First-principles data

[GGA-PBE] ordered Ta0.5Nb0.5P (P3m1): density = 7.127 g/cm³, mean distance to the nearest neighbour = 2.418 Å, lattice constant a = 3.425 Å, lattice constant c = 7.700 Å, mean distance from the P site to its 4 nearest neighbours = 2.436 Å
[rev-vdW-DF2] ReMoTe4 (Cm): density = 8.515 g/cm³, mean distance to the nearest neighbour = 2.704 Å, lattice constant a = 14.75 Å, lattice constant b = 3.416 Å, lattice constant c = 6.228 Å, β of the conventional cell = 99.98 °
[GGA-PBE] GeLaYO4 (I4mm): density = 5.599 g/cm³, mean distance to the nearest neighbour = 2.145 Å, lattice constant a = 3.580 Å, lattice constant c = 16.86 Å, mean distance from the Ge site to its 6 nearest neighbours = 2.425 Å
[GGA-PBE] Mn2PI (Cm): density = 5.144 g/cm³, mean distance to the nearest neighbour = 2.456 Å, lattice constant a = 6.838 Å, lattice constant b = 3.797 Å, lattice constant c = 6.666 Å, mean distance from the I site to its 3 nearest neighbours = 2.844 Å
[GGA-PBEsol] VZrCN (P3m1): density = 6.587 g/cm³, mean distance to the nearest neighbour = 2.155 Å, lattice constant a = 2.969 Å, lattice constant c = 5.553 Å, mean distance from the Zr site to its 6 nearest neighbours = 2.301 Å
[r²SCAN] Mo2NbN3 (P6_3/mmc): density = 8.811 g/cm³, mean distance to the nearest neighbour = 2.188 Å, lattice constant a = 2.876 Å, lattice constant c = 17.20 Å
[GGA-PBE] Sc4In2BN7 (Imm2): density = 5.299 g/cm³, mean distance to the nearest neighbour = 2.095 Å, lattice constant a = 3.167 Å, lattice constant b = 4.468 Å, lattice constant c = 22.96 Å, mean distance from the B site to its 6 nearest neighbours = 2.267 Å
[r²SCAN] Rh6MoNb (P-6m2): density = 11.74 g/cm³, mean distance to the nearest neighbour = 2.697 Å, lattice constant a = 5.488 Å, lattice constant c = 4.373 Å, mean distance from the Rh site to its 12 nearest neighbours = 2.721 Å